Cu$_{72}$Si$_{23}$Sb [P-6m2] (spin polarization neglected) was studied in r²SCAN, where its atomic volume equals 12 Å3/atom.
Within RPBE, a (001)-oriented CuGa$_{5}$Te$_{8}$ surface [P-42m] (remark: relaxed again to a volume 8% larger than its try's) is found to have a C adsorption energy (RPBE) of 4.94 eV.
Within r2SCANh, Ga24HfGe5O48 [P2/m] is found to have a net spin moment of 0.0 Bohr magnetons per atom.
KBaNi4P4 [P4/mmm] was studied in r²SCAN, where its net spin moment equals 0.0 Bohr magnetons per atom.
Within r²SCAN, the (010) surface of Ca3AsN [Pnma] (remark: may be polar) is found to have a surface energy per unit area of 1.1 J/m2.
Within HSE, CaAsP$_{2}$ [P-1] is found to have a theoretical E$_{g}$ of 0.0 eV.
Within r²SCAN, AgIn$_{3}$As$_{2}$Te$_{2}$ [P-4m2] is found to have a mass per unit volume of 5.71 g/cc, a formation energy with respect to competing phases of 11 meV atom⁻¹ and a cohesive energy of the solid of 2.91 eV per atom.
Within r²SCAN, ZnAlAsS [Pmn2$_{1}$] is found to have an atomic volume of 21 Å3/atom.
Within r2SCAN+rVV10, Na$_{4}$AgCl$_{5}$ [Immm] is found to have a mass per unit volume of 2.93 g/cc, a formation energy with respect to competing phases of 5 meV atom⁻¹ and a cohesive energy of the solid of 3.27 eV per atom.
a (110)-oriented K$_{2}$ZrTe$_{3}$ surface [P2$_{1}$/c] was studied in r2SCAN+rVV10, where its surface energy per unit area equals 0.3 J/m2.
a (001)-oriented stannite-type Cu$_{2}$ZnSiTe$_{4}$ surface was studied in band alignment (HSE06, as a correction to r2SCAN+rVV10) (remark: about 0.3 eV more on a face of like energy), where its VBM offset below the O₂/H₂O redox level at pH 7 (HSE06) equals -0.48 eV and its min(HER margin, OER margin) at pH = 7 (HSE06, most stable surface) equals -0.48 eV.
Within r2SCAN+rVV10, Sc$_{7}$Pt$_{2}$Te$_{2}$ [Imm2] (remark: the magnetic order is undecided) is found to have a net spin moment of 0.1 Bohr magnetons per atom.
Within r²SCAN, a (103)-oriented FeRh$_{5}$Al$_{4}$ surface [P4/mmm] is found to have a surface energy per unit area of 2.3 J/m2.
ordered Mg$_{0.9375}$Zn$_{0.0625}$SnO$_{3}$ [R3] was studied in r2SCANh, where its atomic volume equals 11 Å3/atom.
Within r2SCAN+rVV10, AgAuTe2Se2 [P2/c] is found to have a mass per unit volume of 7.71 g/cc, a formation energy with respect to competing phases of 32 meV atom⁻¹, a cohesive energy of the solid of 2.98 eV per atom and a D(E$_{F}$) of 0.05 per eV per atom.
Within r²SCAN, CrGeO$_{4}$ [I4$_{1}$md] is found to have a shear modulus μ of 138 GPa and a Young's modulus of 352 GPa.
YMnIr [Imma] was studied in r²SCAN, where its net spin moment equals 0.0 Bohr magnetons per atom.
orthorhombic Sr$_{2}$Ge was studied in HSE, where its theoretical E$_{g}$ equals 0.8 eV.
Germanium replacing arsenic (GeAs) in zinc blende InAs [F-43m] was studied in r2SCAN+rVV10, against HSE06's band edges, where its acceptor ionization energy equals 0.12 eV and its ionization energy of the deepest defect level, measured from the nearer band edge equals 0.12 eV.
Within r2SCAN+rVV10, the SnHgNa2Te4(041) surface [I-4] (remark: perhaps lowered by a distortion) is found to have a surface energy per unit area of 0.3 J/m2.
Within r²SCAN, silver at an interstitial site ($\mathrm{Ag_{i}}$) in ordered Sc$_{0.25}$Al$_{0.75}$N [Cm] is found to have a volume occupied by a single inserted Ag atom of 22.8 Å3 and a change in total magnetization of the cell upon insertion of one Ag atom of 1 μB.
a (10-12)-oriented Ti$_{3}$GeN$_{2}$ surface [P6$_{3}$/mmc] was studied in r²SCAN, where its work function equals 3.5 eV.
a (20-25)-oriented DyGa$_{3}$ surface [R-3m] was studied in r²SCAN, where its work function equals 4.0 eV.
Sb$_{4}$AsTe$_{7}$ [P-3m1] was studied in r2SCAN+rVV10, where its mass per unit volume equals 6.40 g/cc, its formation energy with respect to competing phases equals 47 meV atom⁻¹, its cohesive energy of the solid equals 2.71 eV per atom and its D(E$_{F}$) equals 0.41 per eV per atom.
Within r2SCAN+rVV10, Zr$_{8}$ON$_{2}$ [C2/m] is found to have a formation energy from the elements of -1.3 eV per atom.
Within HSE, NaAg3HfS4 [P-43m] is found to have an atomic volume of 26 Å3/atom.
a (110)-oriented VTc surface [Pm-3m] was studied in r²SCAN, where its work function equals 4.7 eV.
BaPbO$_{2}$ [C2/c] was studied in r2SCAN, over all directions, where its effective mass of electrons equals 0.61 m_e.
La$_{8}$OsV$_{7}$O$_{32}$ [P1] was studied in HSE (remark: the magnetic order is undecided), where its net spin moment equals 0.0 Bohr magnetons per atom.
Within r²SCAN, the (115) surface of Ti2GaSi3 [Amm2] is found to have a surface energy per unit area of 1.8 J/m2.
Ca$_{3}$ZnV$_{4}$(PO$_{4}$)$_{8}$ [C2/m] was studied in r2SCAN+U, where its shear modulus μ equals 55 GPa and its Young's modulus equals 135 GPa.
Within HSE, tetragonal tungsten bronze Ba$_{3}$Nb$_{5}$O$_{15}$ is found to have a theoretical E$_{g}$ of 0.0 eV.